First-principles data

Crystal	Space group	Method	Result
NbMn<sub>4</sub>Al	F-43m	DFT-LDA	magnetic moment 0.0 μ_B/atom
Mo<sub>3</sub>N	P-6m2	DFT (PBEsol)	electronic density of states near the Fermi level (within about 0.2 eV) 1.129 states/eV per atom; mean Fermi velocity ⟨v<sub>F</sub>⟩ 2.948 10⁵ m/s